Within DD-PBE0 on HSE06 geometries, an Au dopant on a Si site in alpha-quartz SiO2 (charge -2, spin 1/2, about C1 symmetry, nucleus: O with 1 Si at 1.56 Å and 1 Au at 2.22 Å, 2.22 Å from the atom with the most spin) is found to have a ¹⁷O isotropic hyperfine coupling constant of -90.2 MHz, an axial component of the ¹⁷O hyperfine tensor, (A∥ − A_iso)/2 of -23.0 MHz and a local spin population from Voronoi analysis of 0.134 electrons.
H at an interstitial site in m-ZrO2 (charge 0, spin 1/2, about C1 symmetry, nucleus: O with 4 Zr at 2.15 to 2.29 Å, 2.15 Å from the atom with the most spin) was studied in HSE06 (remark: this charge is never the stable one), where its ¹⁷O isotropic hyperfine coupling constant equals 0.69 MHz, its axial component of the ¹⁷O hyperfine tensor, (A∥ − A_iso)/2 equals -6.54 MHz, its local spin population from Voronoi analysis equals 0.075 electrons and its p-projected spin magnetization within the atom's PAW sphere equals 0.016 electrons.
Within r²SCAN on HSE06 geometries, Zn on In's site in InGaZnO4 (P2/m) (Ga and Zn ordered in rows, charge 0, spin 1/2, on the In site with 6 O at a mean 2.19 Å, about C2h symmetry, nucleus: O with 2 Zn at 2.00 to 2.04 Å and 2 In at 2.18 Å, with the most spin, mean of 4 alike) (remark: in a test radical the isotropic part was over 25% off the all-electron value) is found to have a ¹⁷O isotropic hyperfine coupling constant of -24.4 MHz and an axial component of the ¹⁷O hyperfine tensor, (A∥ − A_iso)/2 of -24.4 MHz.
Within DD-PBE0 on HSE06 geometries, an Al dopant on a Hf site in o-HfO2 (#29) (charge 0, spin 1/2, about C1 symmetry, nucleus: O with 3 Hf at 2.01 to 2.22 Å, 2.67 Å from the atom with the most spin) (remark: a lower, rearranged state exists; the electron may be partly the host's own) is found to have a ¹⁷O isotropic hyperfine coupling constant of -9.98 MHz, an axial component of the ¹⁷O hyperfine tensor, (A∥ − A_iso)/2 of -9.92 MHz, an electric quadrupole interaction constant eQV_zz/h of O-17 of 1.85 MHz and a local spin population from Voronoi analysis of 0.056 electrons.
Within DD-PBE0 on HSE06 geometries, a vacancy of O next to a vacancy of O in hexagonal La2O3 (P-3m1) (charge -2, spin 1, on the O site with 6 La at a mean 2.73 Å and the O site with 4 La at a mean 2.39 Å, about Cs symmetry, nucleus: O with 4 La at 2.32 to 2.43 Å, 4.58 Å from the atom with the most spin, mean of 2 alike) is found to have a ¹⁷O isotropic hyperfine coupling constant of -0.66 MHz, an axial component of the ¹⁷O hyperfine tensor, (A∥ − A_iso)/2 of -1.95 MHz, an electric quadrupole interaction constant eQV_zz/h of O-17 of 0.95 MHz and a local spin population from Voronoi analysis of 0.040 electrons.
An O vacancy next to a N dopant on an O site in cassiterite (SnO2) (charge +2, spin 1/2, about C2v symmetry, nucleus: O with 3 Sn at 2.04 to 2.11 Å, 2.85 Å from the atom with the most spin, mean of 4 alike) was studied in HSE06, where its ¹⁷O isotropic hyperfine coupling constant equals -1.61 MHz, its axial component of the ¹⁷O hyperfine tensor, (A∥ − A_iso)/2 equals -3.37 MHz, its electric quadrupole interaction constant eQV_zz/h of O-17 equals 6.54 MHz, its EFG asymmetry parameter η equals 0.35, its local spin population from Voronoi analysis equals 0.015 electrons and its p-projected spin magnetization within the atom's PAW sphere equals 0.013 electrons.
A Ti vacancy in rutile TiO2 (charge 0, spin 1, about C1 symmetry, nucleus: O with 2 Ti at 1.80 Å, 2.49 Å from the atom with the most spin) was studied in PBEsol on HSE06 geometries (remark: the state is in doubt), where its ¹⁷O isotropic hyperfine coupling constant equals -1.05 MHz, its axial component of the ¹⁷O hyperfine tensor, (A∥ − A_iso)/2 equals -1.60 MHz, its electric quadrupole interaction constant eQV_zz/h of O-17 equals -0.80 MHz and its local spin population from Voronoi analysis equals 0.019 electrons.
Within PBEsol on HSE06 geometries, C on O's site next to a vacancy of O in α-Al2O3 (R-3c) (charge +1, spin 1/2, about C1 symmetry, nucleus: O with 4 Al at 1.86 to 1.99 Å, 2.67 Å from the atom with the most spin) is found to have a ¹⁷O isotropic hyperfine coupling constant of -22.8 MHz, an axial component of the ¹⁷O hyperfine tensor, (A∥ − A_iso)/2 of -5.91 MHz, an electric quadrupole interaction constant eQV_zz/h of O-17 of 2.03 MHz and a local spin population from Voronoi analysis of 0.039 electrons.